Computed values

[transition-state theory on ωB97M-V//r2SCAN+rVV10] amorphous HfO₂ with 6.7 OH/nm², reaction O-H* + Mo(NtBu)2(NMe2)2 → O-Mo(NtBu)2(NMe2)* + HNMe2 (Mo(NtBu)2(NMe2)2 = bis(tert-butylimido)bis(dimethylamido)molybdenum), supercell area 2.39 nm², p_gas = 10 Pa (remark: r2SCAN+rVV10 missed its lab check on sticking probabilities; one patch of a glass that a learned potential made): log10 of the site-normalised net rate (s⁻¹) at 150 °C, parallel reactions not considered = 4.2, log10 of the site-normalised net rate (s⁻¹) at 250 °C, parallel reactions not considered = 4.1, log10 of the site-normalised net rate (s⁻¹) at 350 °C, parallel reactions not considered = 4.1, log10 of the site-normalised net rate (s⁻¹) at 450 °C, parallel reactions not considered = 3.6